Simulation summary

- zinc-blende ZnSe [F-43m, cubic], (110) surface, 12.0 Å thick film: DFT-r2SCAN average nearest-neighbor distance 2.414 Å, vertical distance between the film's topmost and bottommost nuclei 10.37 Å, min. internuclear distance 2.384 Å
- In5PAs4 [R3m, rhombohedral], (11-20) surface, 8.6 Å thick film: DFT-r2SCAN E_vac − E_VBM 5.20 eV
- MoSSe [Pm]: PBE+D3(BJ) volume 18.5 Å³ per atom
- LiCoPO4 [I-4, tetragonal], neutral P_i defect, 35-site supercell: DFT-PBEsol total magnetic moment per cell 14 Bohr magnetons, maximum site-projected spin moment 2.541 Bohr magnetons
- Cd2Zn3Se2Te3 [R3m]: Stillinger-Weber (force field) lowest zone-centre optic mode frequency (negative when imaginary) 36.50 cm^-1
- 1T-SnSe2: r2SCAN+rVV10 (remark: doubtful: it includes the strain energy of another functional's geometry) formation energy from the elements -0.45 eV/atom; vs lab value: formation enthalpy = -124.7 kJ/mol, or -0.4308 eV/atom (298 K)
- Mg8SiGe3 [Pm-3m, cubic]: WC formation energy from the elements -0.27 eV/atom
- Ag3Al4 [I4/mmm], Cd substituting for Al (next to 4 Ag and 8 Al), 1 in 20: DFT-PBEsol near-Fermi-level density of states (DOS, window half-width ≈ 0.4 eV) 0.308 states/eV per atom